Calculated properties

[DFT-HSE06] HfSn3Te4 in I4mm, No. 107: calculated band gap = 0.0 eV
[DFT-r2SCAN] AlCuSSe in Cc, No. 9, (010) face, 15.3 Å thick layer: surface energy = 0.6 J/m2
[DFT (LDA)] ordered Cd0.25Hg0.75Se in I-42m, No. 121: formation energy = -0.3 eV/atom
[r2SCAN+SOC] Hf4GeC2Bi in P-6m2 (remark: doubtful: it includes the strain energy of another functional's geometry): formation energy = -0.8 eV/atom
[DFT-r2SCAN] La2Zn2SiGe in C2221: density of states within about 0.4 eV of the Fermi level = 0.511 states/eV per atom, highest zone-centre vibration of the computed cell = 333.0 cm⁻¹, energy of mixing from LaZnSi and LaZnGe in the I-4m2 structure = 1.009 meV/atom
[WC] Cu2InLu2 in P4/mbm, No. 127, (100) face, 10.9 Å thick layer: density of states within about 0.2 eV of the Fermi level = 0.773 states/eV per atom
[MACE-MPA-0 (machine-learned potential)] Ba2Se3 in I4_1md, No. 109, Cl_{Se} (5-fold site), substitution level 1/18: substitution energy = -1.8 eV
[SOGGA] BaSr3Zn2 in C2/m, neutral H interstitial, 36-atom cell, from the pure elements (remark: doubtful: it includes the strain energy of another functional's geometry): formation energy = -0.6 eV
[r2SCAN+rVV10] AlIrTh in P31m, No. 157: density of states within about 0.4 eV of the Fermi level = 0.577 states/eV per atom
[DFT-HSE06] ordered Mg0.5Hg0.5S in R-3m, No. 166, I_{S}, substitution level 1/14: calculated widest gap near the Fermi level = 1.640 eV, calculated gap between filled and empty levels = 0.000 eV
[DFT-HSE06] CaGeMg in Pnma, No. 62: calculated band gap = 0.3 eV
[DFT-PBEsol] O3PbV in P4mm, No. 99, N_{O} (1-fold site), 8.33% N-doped: density of states within about 0.4 eV of the Fermi level = 0.419 states/eV per atom, spin polarisation near the Fermi level = 73.44 %, net spin moment of the cell = 2.951 μB, largest spin moment on one atom = 0.894 μB
[mBEEF] BrClIPt in C2, No. 5 (remark: doubtful: it includes the strain energy of another functional's geometry): energy of mixing from PtI2Br and PtBrCl2 in the C2/c structure = -19.11 meV/atom
[DFT-r2SCAN] LaAuGa2 in R-3m, neutral La vacancy, 32-atom cell: mean outward shift of the defect site's first shell of neighbours = -0.051 Å, largest shift of a host atom = 0.145 Å
[DFT-PBEsol] TaMoN in Cm, (010) surface, 4.4 Å film: surface energy = 2.9 J/m2
[rVV10] ordered Sn0.5Ge0.5S0.25Se1.75 in Pm, No. 6, Ga_{Ge} (next to 2 S and 4 Se), substitution level 1/4: lattice constant a = 6.683 Å, lattice constant b = 3.842 Å, lattice constant c = 11.43 Å, mean distance from the doped site to its 6 nearest neighbours = 2.644 Å, change in volume per atom = -1.687 %
[DFT-HSE06] Sb3Zr5 in P6_3/mcm, No. 193, Sb_{i}^0, 48-atom host supercell, Sb-rich regime (remark: doubtful: it includes the strain energy of another functional's geometry): formation energy = -1.9 eV
[DFT-PBEsol] O9ScSr3Ti2 in P-3m1, No. 164, Zr_{Sr} (site 2 of 2), substitution level 1/6 (remark: doubtful: the result may have an error that comes from the set-up or the analysis): mean distance from the doped site to its 12 nearest neighbours = 2.735 Å
[DFT-PBEsol] Al8Mo2Nb in C2/m, No. 12, (100) face, 4.5 Å thick layer: surface energy = 2.2 J/m2
[DFT-PBEsol] As2Ca3Hg2P2 in Cm, No. 8: volume = 22 Å³/atom
[DFT-HSE06] BaGa2Ir in R-3m, No. 166, (10-10) face, 12.3 Å thick layer: work function = 3.2 eV
[PET-OMAD-S+D3(BJ) (machine-learned potential)] Al2As3Ga3N2 in Cm, No. 8, Be_{Al} (next to 2 N), substitution level 1/8: substitution energy = 1.0 eV
[r2SCAN+D3(BJ)] Y5Cu4Ga in P4/mmm, (110) surface, 9.7 Å film: density of states within about 0.2 eV of the Fermi level = 0.753 states/eV per atom
[DFT-HSE06] Ag5Ti2 in I4/mmm, No. 139: density of states within about 0.2 eV of the Fermi level = 0.270 states/eV per atom